ZrCoNiSi2 (I-4m2) was studied in PBEsol, where its magnetic moment per atom equals 0.11 μB per atom.

Sr2SbVO6 (No. 6) was studied in vdW-DF-C09, where its magnetic moment per atom equals 0.07 μB per atom.

BaPbRu2O6 (I-42m) was studied in r2SCAN, where its magnetic moment per atom equals 0.41 μB per atom.

Mn3Ni4ZnO12 (No. 204) was studied in PBE+U, where its magnetic moment per atom equals 0.75 μB per atom.

CrZn3As2Cl2 (No. 35) was studied in PBEsol, where its magnetic moment per atom equals 0.50 μB per atom.

RuPb2TaO6 (No. 225) was studied in r2SCAN, where its magnetic moment per atom equals 0.10 μB per atom.

TaTiO4 (Cmmm) was studied in PBEsol, where its magnetic moment per atom equals 0.10 μB per atom.

Within PBEsol, LaCrO3 (Pm-3m) (remark: not the ground state) is found to have a magnetic moment per atom of 0.60 μB per atom.

Within PBEsol, Fe7Ni (Im-3m) (+1.6% biaxial strain in the (111) plane) is found to have a magnetic moment per atom of 2.38 μB per atom.

Within PBEsol, MnFePd6 (No. 225) is found to have a magnetic moment per atom of 1.11 μB per atom.

L12 TiCo3 (-3% biaxial strain in (110), no Poisson relaxation) was studied in PBEsol (remark: doubtful), where its magnetic moment per atom equals 0.05 μB per atom.

TiZr2Al (No. 225) was studied in LDA (remark: not the ground state), where its magnetic moment per atom equals 0.25 μB per atom.